First-principles data

1. ordered InSn₀.₅Ge₀.₅Te₂ in P2/m, #10: HSE06 hybrid DFT formation energy per atom -0.22 eV/atom
2. Ba2ZrGeO6 in P4/mmm: MS0 formation energy per atom -2.93 eV/atom
3. Ba₂SrIn₂P₄ in C2/m, #12: HSE06 hybrid DFT formation energy per atom -0.92 eV/atom
4. Au₃Sn₄ in C2/m, #12: WC formation energy per atom -0.12 eV/atom
5. AsSb3Se4Te2 in Pm: rVV10 formation energy per atom -0.14 eV/atom
6. PdTe₂Se₃ in Pm, #6: r2SCAN meta-GGA formation energy per atom -0.16 eV/atom
7. TaMo₃ in Fm3̄m, #225: MACE-MPA-0 (machine-learned potential) formation energy per atom -0.11 eV/atom
8. ruthenium sesquisilicide in P6₃/mmc, #194: PET-OMat-S (machine-learned potential) formation energy per atom -0.30 eV/atom
9. Sc₃IrGa₅ in P6̄2m, #189: DFT-LDA formation energy per atom -0.80 eV/atom
10. Sc₂TiMnAu₈ in I4/mmm, #139: r2SCAN meta-GGA formation energy per atom -0.64 eV/atom
11. BeMgCd2Te4 in P-42m: MACE-MPA-0 (machine-learned potential) formation energy per atom -0.52 eV/atom
12. HfSSe in P3̄m1, #164: RPA@r2SCAN formation energy per atom -1.66 eV/atom
13. W₄Ru in I4/m, #87: r2SCAN+SOC formation energy per atom 0.14 eV/atom
14. TiRuIrAl in F4̄3m, #216: r2SCAN+rVV10 formation energy per atom -1.10 eV/atom
15. AuAgIn in P4/nmm, #129: WC (remark: doubtful: it includes the strain energy of another functional's geometry) formation energy per atom -0.11 eV/atom
16. Sr₂Ca₄TeSe₅ in C2/m, #12: mBEEF (remark: doubtful: it includes the strain energy of another functional's geometry) formation energy per atom -2.16 eV/atom